- C_Si substitution at the CSL Σ5 (310)[001] symmetric tilt boundary in CaF2-structured NiSi₂, one impurity atom per 0.92 nm²: RPBE (remark: not checked against measurements) segregation energy from its most stable form, off the lattice sites beside an empty Si site, in bulk NiSi2 (negative if bound) (most stable site) -1.89 eV
- C substituting for Si at the metastable form of the coincidence interface of Si-terminated NiSi2(111) with O-terminated α-quartz SiO2(0001), substituting for Si 2.2 Å from the interface plane, one solute atom per 0.88 nm², matched at 7:4 surface cells, rotated by 19.1°, SiO2 strained by 2.4% and 2.4%: DFT (r2SCAN) (remark: not checked against measurements; an idealized interface, with no sites tried inside the SiO2; the partner has distorted; the clean interface may be only metastable) segregation energy from its most stable form, off the lattice sites beside an empty Si site, in bulk NiSi2 (negative if bound) -0.76 eV